First-principles data

[r²SCAN with semicore states] amorphous In-Ga-Zn oxide (In:Ga:Zn = 1:3:2), In atom (bonded to 6 O at 2.05 to 2.46 Å), defect-free, quenched sample 7 (remark: such values missed their lab check, which had only other elements; a learned potential made the glass; the sign means little, as η is near 1): quadrupole coupling C_Q of ¹¹⁵In = 315 MHz